Simulation summary

NbS2 [R-3m, rhombohedral], -3% uniaxial strain along [11-20] | PBEsol+DMFT | largest screened d-shell local moment in the paramagnetic phase: 0.133 μ_B | largest instantaneous d-electron local moment: 1.674 μ_B | mass enhancement factor: 1.104